Computed values

Formula; System; Theory; Remark; Result
reaction of TaF4I with HI to form TaF3I2 and HF in the gas phase; -; PW6B95-D3(BJ)//ωB97X-D3(BJ); the same calculation in ωB97M-V missed its lab check on transition metals' reaction enthalpies; heat of reaction ΔH at 298 K 40.7 kJ mol⁻¹
the gas-phase ligand exchange Ti(CH3CH(CH3)O)4 + Al(CH3)3 → Ti(CH3CH(CH3)O)3(CH3) + Al(CH3CH(CH3)O)(CH3)2; -; PW6B95-D3(BJ)//ωB97X-D3(BJ); not checked against measurements; heat of reaction ΔH at 298 K 13.2 kJ mol⁻¹
gas-phase addition reaction Rh[MeC(NMe)2](CO) + H2S → RhH[MeC(NMe)2](SH)(CO); Me-amd: N,N'-dimethylacetamidinate; ωB97M-V//ωB97X-D3(BJ); this method missed its lab check on transition metals' reaction enthalpies; "heat of reaction ΔH at 298 K -117.0 kJ mol⁻¹; ΔG_r at 1 bar and 100 °C -58.7 kJ mol⁻¹; ΔG_r at 1 bar and 200 °C -42.7 kJ mol⁻¹; ΔG_r at 1 bar and 300 °C -26.9 kJ mol⁻¹; ΔG_r at 1 bar and 400 °C -11.3 kJ mol⁻¹"
gas-phase ligand exchange Ta((CH3)3CN)(N(CH3)2)3 + SiH2Cl2 → Ta((CH3)3CN)(N(CH3)2)2Cl + SiH2ClN(CH3)2; -; r2SCAN-D4//ωB97X-D3(BJ); not checked against measurements; heat of reaction ΔH at 298 K -73.2 kJ mol⁻¹
gas-phase ligand exchange Pt(MeCp)(CH3)3 + Al(C2H5)3 → Pt(C2H5)(MeCp)(CH3)2 + Al(C2H5)2(CH3); -; r2SCAN-D4//ωB97X-D3(BJ); not checked against measurements; heat of reaction ΔH at 298 K -20.5 kJ mol⁻¹
vapor-phase HBr addition to RuOF4 producing Ru(OH)BrF4; -; PW6B95-D3(BJ)//ωB97X-D3(BJ); "not checked against measurements; spin-contaminated"; heat of reaction ΔH at 298 K -4.2 kJ mol⁻¹
abstraction reaction SiH2Cl2 + F → SiHCl2 + HF in the gas phase; -; PBE0-D3(BJ)//ωB97X-D3(BJ); -; heat of reaction ΔH at 298 K -185.4 kJ mol⁻¹
the gas-phase insertion SiH2Cl2 + GeH2 → GeH2ClSiH2Cl; -; PW6B95-D3(BJ)//ωB97X-D3(BJ); -; heat of reaction ΔH at 298 K -144.1 kJ mol⁻¹